Computed values

monoclinic GaAl2N3(010) surface (space group Cc, #9), thickness t = 9.4 Å
functional: rev-vdW-DF2
valence band maximum below the vacuum level: 5.87 eV

orthorhombic K2AgVSe4(100) surface (space group Fddd, #70), thickness t = 7.3 Å
functional: HISS
remark: doubtful
valence band maximum below the vacuum level: 4.33 eV

monoclinic Sr2ZnPAs(100) surface (space group P2_1/m, #11), thickness t = 14.1 Å
functional: PBEsol
valence band maximum below the vacuum level: 3.08 eV

monoclinic La2GaN3(001) surface (space group C2/c, #15), thickness t = 5.9 Å
functional: r²SCAN+D3(BJ)-ATM+SOC
valence band maximum below the vacuum level: 3.85 eV